With HSE, we obtain for a C vacancy near the SiO2/4H-SiC(1-100) interface (0.2 Å into the 4H-SiC from interface 2, at a site bonded to 1 O + 3 Si) (remark: one site in one model; the defect moves or rebonds away from this site; this method missed its lab check) an isotropic C-13 hyperfine coupling of the atom with the largest spin density, charge state +1 of 79.4 MHz.